Calculated properties

## monoclinic zirconia, Mo dopant on a Zr site (Mo_Zr), charge -1, spin 3/2, about C1 symmetry, nucleus: O with 3 Zr at 2.13 to 2.26 Å and 1 Mo at 2.22 Å, 2.22 Å from the atom with the most spin
r2SCAN on HSE06 geometries results
¹⁷O CQ: -0.93 MHz
net unpaired spin inside the atomic Voronoi polyhedron: 0.064 electrons